When the acid dissociation [RuF(OH)$_3$(H$_2$O)$_2$] ⇌ [RuF(OH)$_4$(H$_2$O)]⁻ + H⁺ in water is calculated with LC-ωPBE-D3(BJ)/SMD//B3LYP-D4 with no outer waters and a literature proton hydration energy (remark: the same calculation in ωB97M-V/SMD missed its lab check; the method's mean absolute error on like measurements is 4.1 log units), the pKa at 25 °C is 8.2.
When tetragonal Ta$_2$OsB$_2$ [P4/mnc] (DFT-r2SCAN optimised crystal structure) is calculated with HSE06 + Boltzmann transport with a constant mean free path (remark: the same calculation in r2SCAN missed its lab check; the mean Hall coefficient's sign depends on the scattering that is assumed), the ordinary weak-field Hall coefficient at 295 K (negative if electron-like) (field along a) is 4.23 ×10⁻¹⁰ m³/C, the ordinary weak-field Hall coefficient at 295 K (negative if electron-like) (field along c) is -6.61 ×10⁻¹⁰ m³/C and the ordinary weak-field Hall coefficient at 295 K (negative if electron-like) (averaged over directions) is 0.619 ×10⁻¹⁰ m³/C.